Relaxed structures from a DFT study of C on O's site in HfZrO4 (P-1)

They can include metastable forms and reference structures, such as a clean host or a free molecule. Learned potentials proposed many of the starting structures, and made any amorphous part.

A periodic cell (CHf12O47Zr12, charge +6), relaxed in r2SCAN with forces of up to 0.28 eV/Å left:
72
Lattice="-6.0065 5.1987 -5.2178 -6.0416 -5.2094 -5.2139 -3.3502 0.0228 10.493" pbc="T T T"
Zr -10.258 0.257 -6.823
O -8.376 -0.782 -6.736
O -8.888 1.519 -5.843
O -10.838 -1.215 -5.275
O -6.235 -4.007 -5.14
O -11.375 1.27 -5.126
O -6.191 1.313 -5.133
Zr -7.696 -0.009 -4.791
O -8.106 3.463 -4.446
O -8.046 -1.879 -4.293
Hf -9.862 2.445 -4.115
Hf -9.774 -2.874 -4.041
Zr -12.096 -0.247 -3.673
O -8.747 0.883 -3.34
O -10.438 -1.377 -2.676
O -5.248 3.764 -2.692
O -5.664 -3.533 -2.524
O -11.034 1.335 -2.474
O -6.006 1.052 -2.269
O -2.544 -0.992 -1.838
O -12.751 -0.948 -1.796
O -7.329 -0.711 -1.788
O -7.542 4.317 -1.762
C -7.027 0.521 -1.69
Zr -9.63 0.142 -1.536
Zr -14.457 0.163 -1.496
Zr -4.034 0.252 -1.394
O -7.79 1.311 -0.982
Hf -6.268 2.969 -0.984
Hf -6.512 -2.557 -0.895
O -8.258 -3.433 -0.809
O -2.977 1.754 -0.76
O -4.904 -1.309 -0.211
O -10.002 -1.291 -0.082
O -10.345 1.285 0.108
O -5.286 1.309 0.156
O -7.227 3.419 0.746
O -7.222 -1.757 0.865
O -12.268 -1.747 0.892
Hf -8.968 -2.838 1.146
Hf -8.951 2.43 1.229
Zr -0.918 -0.283 1.496
Zr -6.027 -0.19 1.537
Zr -11.061 -0.206 1.571
O -7.779 -4.368 1.789
O -12.82 0.843 1.845
O -2.6 0.793 1.812
O -7.743 0.888 1.804
O -9.579 -1.394 2.548
O -4.421 -1.367 2.512
O -9.568 3.852 2.544
O -10.075 -3.911 2.753
O -4.886 1.325 2.765
O -10.035 1.356 2.779
O -6.709 -0.875 3.44
Zr -8.397 0.185 3.738
Zr -3.34 0.168 3.74
Hf -10.598 -2.519 4.183
Hf -5.564 -2.359 4.152
Hf -5.513 2.751 4.166
Hf -10.612 2.856 4.173
O -7.237 -3.528 4.445
O -7.218 1.714 4.459
O -3.976 -1.326 5.149
O -9.087 3.909 5.15
O -9.152 -1.284 5.164
O -4.484 1.248 5.373
O -6.366 -1.703 6.028
Hf -7.999 -2.863 6.193
Hf -7.911 2.434 6.252
Zr -5.163 -0.207 6.746
O -6.981 0.865 7.16

A periodic cell (CHf12O47Zr12, charge +5, atomic moments summing to 0.7 μB), relaxed in r2SCAN with forces of up to 0.29 eV/Å left:
72
Lattice="-6.0065 5.1987 -5.2178 -6.0416 -5.2094 -5.2139 -3.3502 0.0228 10.493" pbc="T T T"
O -8.492 -0.765 -6.888
Zr -10.325 0.091 -6.789
O -9.188 2.01 -6.304
Hf -7.317 -2.369 -6.247
O -10.976 -1.328 -5.306
O -6.288 -3.948 -5.157
O -11.321 1.265 -5.098
O -6.287 1.31 -5.118
O -8.142 3.457 -4.5
O -8.147 -1.731 -4.389
Hf -9.866 -2.777 -4.07
Hf -9.875 2.389 -4.033
Zr -7.062 -0.156 -3.754
Zr -12.07 -0.241 -3.655
O -8.714 0.885 -3.481
O -10.438 -1.33 -2.66
O -5.355 3.912 -2.714
O -5.81 -3.661 -2.545
O -5.833 1.412 -2.514
O -10.915 1.359 -2.434
O -7.356 -0.881 -1.865
O -2.747 -1.099 -1.819
O -12.786 -0.882 -1.764
O -7.68 4.334 -1.826
C -3.7 -2.04 -1.555
Zr -14.51 0.228 -1.514
Zr -4.265 0.532 -1.51
Zr -9.385 0.197 -1.439
Hf -6.557 2.857 -1.054
Hf -6.652 -2.561 -1
O -8.185 1.691 -0.762
O -3.023 1.808 -0.797
O -8.306 -3.497 -0.734
O -4.672 -1.491 -0.706
O -9.973 -1.273 -0.033
O -5.368 1.212 0.143
O -10.514 1.27 0.154
O -7.107 -1.747 0.833
O -7.267 3.488 0.822
O -12.293 -1.766 0.922
Hf -8.981 2.412 1.114
Hf -8.99 -2.81 1.189
Zr -0.978 -0.204 1.483
Zr -11.127 -0.199 1.605
Zr -6.169 -0.101 1.633
O -7.765 -4.29 1.833
O -12.918 0.766 1.807
O -2.655 0.904 1.804
O -7.832 0.913 1.894
O -4.507 -1.318 2.404
O -9.542 -1.356 2.646
O -9.657 3.899 2.555
O -10.14 -3.843 2.756
O -10.07 1.381 2.792
O -4.975 1.398 2.76
O -6.743 -0.822 3.531
Zr -3.425 0.211 3.688
Zr -8.478 0.223 3.828
Hf -5.589 -2.39 4.158
Hf -10.473 2.815 4.21
Hf -5.574 2.844 4.199
O -7.288 -3.476 4.428
O -7.311 1.787 4.486
O -4.037 -1.28 5.099
O -9.083 3.956 5.166
O -9.103 -1.249 5.366
O -4.508 1.282 5.367
O -6.338 -1.749 6.084
Hf -7.972 -2.931 6.245
Hf -7.997 2.466 6.348
Zr -5.15 -0.174 6.681
O -6.901 0.868 7.081

A periodic cell (CHf12O47Zr12, charge +2), relaxed in r2SCAN with forces of up to 0.50 eV/Å left:
72
Lattice="-6.0065 5.1987 -5.2178 -6.0416 -5.2094 -5.2139 -3.3502 0.0228 10.493" pbc="T T T"
O -8.572 -0.801 -7.019
O -9.095 1.864 -6.933
Zr -10.372 0.139 -6.762
Hf -7.417 -2.371 -6.318
O -10.966 -1.28 -5.325
O -6.389 -3.961 -5.136
O -11.227 1.294 -5.122
O -6.282 1.288 -5.119
O -8.16 3.326 -4.529
O -8.113 -1.763 -4.405
Hf -9.848 -2.816 -4.121
Hf -4.961 -2.827 -4.091
Hf -9.895 2.458 -4
Zr -12.064 -0.228 -3.669
Zr -6.956 -0.18 -3.697
O -8.714 0.866 -3.482
O -10.485 -1.356 -2.714
O -5.384 -1.354 -2.681
O -5.324 3.884 -2.744
O -5.909 -3.892 -2.522
O -5.812 1.371 -2.499
O -11 1.367 -2.433
O -12.769 -0.865 -1.756
O -7.655 -0.876 -1.776
O -7.685 4.257 -1.842
O -2.398 -0.723 -1.709
Zr -14.497 0.226 -1.451
Zr -9.373 0.193 -1.492
Zr -4.228 0.203 -1.5
Hf -6.476 2.79 -1.074
Hf -6.474 -2.369 -1.048
O -3.119 1.825 -0.87
O -8.144 -3.514 -0.755
O -8.178 1.726 -0.783
O -9.998 -1.294 -0.091
O -4.864 -1.282 -0.069
O -10.452 1.249 0.132
O -5.376 1.269 0.142
O -7.182 -1.743 0.847
O -7.238 3.503 0.807
O -12.368 -1.68 0.884
Hf -8.922 -2.796 1.124
Hf -8.899 2.37 1.127
Zr -1.004 -0.292 1.468
Zr -11.087 -0.199 1.585
Zr -6.012 -0.197 1.58
O -2.693 0.823 1.774
O -7.696 0.87 1.844
O -7.744 -4.28 1.879
C -12.395 1.621 2.1
O -4.448 -1.368 2.588
O -9.563 -1.347 2.571
O -9.52 3.862 2.551
O -10.093 -3.835 2.744
O -9.901 1.377 2.782
O -4.926 1.358 2.789
O -6.721 -0.91 3.603
Zr -8.435 0.225 3.79
Zr -3.371 0.221 3.765
Hf -10.614 2.848 4.099
Hf -5.602 -2.492 4.241
Hf -5.56 2.837 4.186
O -7.278 1.779 4.475
O -7.336 -3.498 4.605
O -9.165 -1.252 5.184
O -4.16 -1.275 5.214
O -9.123 3.934 5.169
O -4.452 1.305 5.388
Hf -8.024 2.4 6.346
O -6.252 -2.309 6.573
Zr -5.094 -0.142 6.852
O -6.917 0.755 6.977

A periodic cell (CHf12O47Zr12, charge +1, atomic moments summing to 0.6 μB), relaxed in r2SCAN with forces of up to 0.53 eV/Å left:
72
Lattice="-6.0065 5.1987 -5.2178 -6.0416 -5.2094 -5.2139 -3.3502 0.0228 10.493" pbc="T T T"
O -8.579 -0.849 -7.086
Zr -10.266 0.281 -6.754
Hf -7.415 -2.366 -6.342
Hf -7.323 2.79 -6.316
O -9.043 1.718 -5.986
O -10.921 -1.241 -5.334
O -6.388 -3.957 -5.143
O -11.388 1.29 -5.109
O -6.246 1.293 -5.092
O -8.11 -1.736 -4.432
O -8.106 3.438 -4.415
Hf -9.84 -2.808 -4.123
Hf -4.992 -2.8 -4.124
Hf -9.83 2.396 -4.119
Zr -12.051 -0.222 -3.686
Zr -6.943 -0.175 -3.694
O -8.663 0.885 -3.403
O -10.469 -1.359 -2.711
O -5.381 -1.347 -2.699
O -5.306 3.884 -2.742
O -5.884 -3.869 -2.517
O -10.98 1.353 -2.476
O -5.799 1.378 -2.489
O -7.645 -0.865 -1.771
O -2.487 -0.856 -1.767
O -7.651 4.315 -1.775
O -12.753 -0.844 -1.741
Zr -14.497 0.213 -1.467
Zr -9.353 0.219 -1.492
Zr -4.245 0.208 -1.508
Hf -6.438 2.832 -1.075
Hf -6.498 -2.376 -1.044
O -3.086 1.784 -0.861
O -8.192 -3.475 -0.778
O -8.153 1.752 -0.78
O -9.989 -1.298 -0.093
O -4.896 -1.27 -0.096
O -10.43 1.245 0.106
O -5.361 1.283 0.142
O -7.201 3.47 0.833
O -12.347 -1.694 0.862
O -7.203 -1.744 0.853
Hf -8.929 -2.817 1.116
Hf -8.895 2.379 1.124
Zr -0.948 -0.258 1.514
Zr -11.06 -0.227 1.549
Zr -6 -0.213 1.569
O -7.787 -4.338 1.827
O -7.721 0.859 1.831
O -2.66 0.872 1.8
C -12.498 1.515 1.778
O -4.435 -1.371 2.538
O -9.535 3.856 2.545
O -9.539 -1.369 2.566
O -10.124 -3.859 2.739
O -9.963 1.369 2.785
O -4.938 1.362 2.763
O -6.699 -0.872 3.582
Zr -3.378 0.216 3.739
Zr -8.432 0.245 3.775
Hf -5.593 -2.489 4.162
Hf -5.55 2.836 4.167
O -7.395 -3.408 4.458
O -7.277 1.794 4.458
O -4.158 -1.278 5.19
O -9.174 -1.225 5.153
O -9.122 3.931 5.159
O -4.47 1.291 5.374
O -6.222 -2.396 6.445
Hf -8.016 2.422 6.357
Zr -5.084 -0.169 6.847
O -6.903 0.764 6.975
